Simulation summary

According to HSE, Cu2HgSiTeS3 in No. 8 has an ion-clamped dielectric constant of 7.76, a refractive index of 2.79, a birefringence of 0.210, a normal-incidence reflectance below the band gap of 0.222 and an α_e of 28.1 Å³ per formula unit.
According to r2SCAN+U and HSE06, Na2BaFeV2O8 in No. 12 (remark: has imaginary modes) has an ion-clamped dielectric constant of 3.61, a refractive index of 1.90, a birefringence of 0.075, a normal-incidence reflectance below the band gap of 0.096, an α_e of 21.3 Å³ per formula unit and a highest infrared-active longitudinal optical mode frequency of 951 1/cm.
At the r2SCAN+U and HSE06 level, MgV4O9 in No. 85 shows an ion-clamped dielectric constant of 3.84, an ionic contribution to the dielectric constant of 6.13, a refractive index of 1.96, a birefringence of 0.032, a normal-incidence reflectance below the band gap of 0.105 and an α_e of 18.7 Å³ per formula unit.
According to HSE, Yb(SeO3)F in P21/c has an ion-clamped dielectric constant of 3.32, a refractive index of 1.82, a birefringence of 0.148, a normal-incidence reflectance below the band gap of 0.085 and an α_e of 8.18 Å³ per formula unit.
At the r2SCAN+U and HSE06 level, CoHfF6 in No. 148 shows an ion-clamped dielectric constant of 2.13, an ionic contribution to the dielectric constant of 3.76, a refractive index of 1.46, a birefringence of 0.004, a normal-incidence reflectance below the band gap of 0.035 and an α_e of 7.75 Å³ per formula unit.
According to r2SCAN and r2SCAN+rVV10, Sc2Te3 in C2/m has an ion-clamped dielectric constant of 11.7, an ionic contribution to the dielectric constant of 12.9, a refractive index of 3.42, a birefringence of 0.144, a normal-incidence reflectance below the band gap of 0.299 and an α_e of 27.6 Å³ per formula unit.
At the HSE level, AgGa2AsSe2 in I-4m2 shows an ion-clamped dielectric constant of 8.10, a refractive index of 2.85, a birefringence of 0.036, a normal-incidence reflectance below the band gap of 0.230 and an α_e of 24.0 Å³ per formula unit.
According to HSE, InAl3As4 in No. 215 has an ion-clamped dielectric constant of 8.82, a refractive index of 2.97, a birefringence of 0.000, a normal-incidence reflectance below the band gap of 0.246 and an α_e of 33.3 Å³ per formula unit.
At the HSE level, Cu2MnGeS4 in No. 121 shows an ion-clamped dielectric constant of 6.56, a refractive index of 2.56, a birefringence of 0.072, a normal-incidence reflectance below the band gap of 0.192 and an α_e of 23.5 Å³ per formula unit.
According to r2SCAN and r2SCAN+rVV10, Ba3Sn2O7 in No. 65 has an ion-clamped dielectric constant of 4.14, an ionic contribution to the dielectric constant of 16.3, a refractive index of 2.03, a birefringence of 0.050, a normal-incidence reflectance below the band gap of 0.116 and an α_e of 22.5 Å³ per formula unit.
According to HSE, Ba2AuScO6 in Fm-3m has an ion-clamped dielectric constant of 5.36, a refractive index of 2.31, a birefringence of 0.000, a normal-incidence reflectance below the band gap of 0.157 and an α_e of 19.4 Å³ per formula unit.
At the HSE level, Ba4AgCuO6 in Cmcm shows an ion-clamped dielectric constant of 4.73, a refractive index of 2.18, a birefringence of 0.060, a normal-incidence reflectance below the band gap of 0.137 and an α_e of 28.1 Å³ per formula unit.